Calculated properties

When bulk ZnSe (wurtzite, P63mc) is measured, the band gap is 2.8 eV (300 K, direct). We ran HSE06@PBE on the (11-20) surface of wurtzite ZnSe (P63mc) (6.0 Å film) and found that its calculated direct band gap is 3.326 eV. When the (100) surface plane of PtGe₄ (P4/nbm, No. 125) (12.0 Å film) is calculated with DFT (PBEsol), the mean NN distance is 2.532 Å, the height difference between the highest and lowest nuclei in the film is 11.00 Å and the minimum interatomic distance is 2.482 Å. When Cl substituting for S (next to 3 Cd and 1 Hg) in Cd2HgS2Te (P3m1) (1 in 8) is calculated with DFT-LDA (remark: doubtful: it includes the strain energy of another functional's geometry), the ΔE_sub is 0.28 eV. When a neutral vacant Zr site (site 1 of 2) in Hf₃Zr₂S₃Se₇ (P3m1, No. 156) (45-atom cell) is calculated with DFT-LDA (remark: doubtful: the moment doesn't fit the electron count, so bands are partly filled on this k-mesh), the total magnetic moment per cell is 1.057 μB and the largest local magnetic moment (spin contribution) is 0.165 μB. We ran r2SCAN meta-GGA on Se substituting for P (site 2 of 4) in In3GaP4 (R3m) (25% Se) and found that its a is 4.251 Å, its length of lattice vector c is 39.81 Å, its ⟨d⟩ from the doped site to its 4 NNs is 2.589 Å and its per-atom volume change ΔV/V0 is 6.679 %. We ran DFT (PBE) on the (100) surface plane of MoMn (Cmmm, No. 65) (9.3 Å film) and found that its surface energy σ is 2.43 J m-2. When InGaAlN3 (Cm) is calculated with DFT (PBE), the calculated energy band gap is 1.16 eV. When a two-dimensional (2D) nanosheet of Pt₂Se₃S is calculated with DFT (PBEsol), the VBM depth below vacuum is 5.83 eV.